First-principles data

formula, symmetry, case, theory, remark, result
monoclinic IrSb2, P21/c, "N-on-Sb substitution, Wyckoff position 4e at (0.16, 0.64, 0.32)", r²SCAN with HSE06 band edges, further charges may be stable, E(+1/+2) - E_VBM 0.15 eV; E_CBM - E(+1/+2) 0.61 eV; E(0/+1) - E_VBM 0.21 eV; E_CBM - E(0/+1) 0.55 eV; E(−2/0) - E_VBM 0.65 eV; E_CBM - E(−2/0) 0.11 eV
hexagonal Ta5N6 (10-10) surface, P63/mcm, Ta2N2 termination above Ta2N2, DFT-r2SCAN, -, workfunction 3.93 eV
monoclinic Ba3In2P4 (101) surface, C2/c, In termination above P, r²SCAN+rVV10, -, γ_surf 0.57 J/m2
ZrO2, -, "Fe migration by the interstitial mechanism, monoclinic, charge +3, unpaired electrons: 3", DFT-r2SCAN, "If the spin changes on the way, to 5 unpaired electrons, the barrier in r2SCAN could be as low as 2.87 eV; If the spin changes on the way, to 5 unpaired electrons, the barrier in HSE06 could be as low as 2.59 eV; this method missed its lab check", migration barrier along [1 0 1] 3.16 eV